## K₄Na₂AsBi (space group No. 187)
r2SCAN+rVV10 results
electron effective mass m*: 0.11 mₑ

## SrSnTeO₆ (space group No. 149)
PBEsol results
electron effective mass m*: 0.42 mₑ

## TeP₂O₆F₂ (space group No. 147)
r2SCAN+D4 results
electron effective mass m*: 1.17 mₑ

## Zn3S2Te (space group I-4m2)
LDA results
electron effective mass m*: 0.12 mₑ

## ordered Cd₀.₈Hg₀.₂S₀.₆Te₀.₄ (space group No. 160)
HISS results
electron effective mass m*: 0.13 mₑ

## CsPdO₆Br (space group No. 149)
LDA results
electron effective mass m*: 1.38 mₑ

## SrSbAsO6 (space group P312)
LAK results
electron effective mass m*: 0.41 mₑ

## Tl₄CuAg₃S₄ (space group No. 121)
SCAN+rVV10 results
electron effective mass m*: 0.18 mₑ